Calculated properties

crystal, space group, method, result
Ba₄AgZn, "P4/mmm, #123", HSE03+SOC, density of states within about 0.2 eV of the Fermi level 1.085 states/eV per atom
barium hexafluorosilicate (BaSiF₆), "R3̄, #148", r²SCAN, electron effective mass 0.61 electron masses
HfTiP, "P4/nmm, #129", r²SCAN, density of states within about 0.4 eV of the Fermi level 0.495 states/eV per atom; highest zone-centre vibration of the computed cell 404.8 cm⁻¹
tetragonal LiYO2, I41/amd, HSE06, lowest optical phonon at the zone centre (negative if imaginary) -83.39 cm⁻¹